Computed values

Task: estimate the rev-vdW-DF2 result for solid Ga2(C8H18As)2(Et)4 (C8H18As has SMILES CC(C)(C)[As-]C(C)(C)C) (molecular crystal, space group P2/c, Z = 2 in the primitive cell, hypothetical structure based on the In analogue).
Answer: d_avg(Ga–C) 2.018 angstrom, d_avg(Ga–As) 2.573 angstrom, shortest intermolecular d(C···H) 2.75 angstrom, shortest H···H contact between neighboring molecules 2.36 angstrom and shortest C···C contact between neighboring molecules 3.63 angstrom

Task: estimate the rev-vdW-DF2 result for solid Ga(Me)3 (molecular crystal, SG C2/c, 8 f.u./primitive cell).
Answer: d_avg(Ga–C) 1.985 angstrom, shortest intermolecular d(C···H) 2.75 angstrom, shortest H···H contact between neighboring molecules 2.30 angstrom, shortest C···C contact between neighboring molecules 3.55 angstrom and shortest intermolecular d(Ga···C) 3.06 angstrom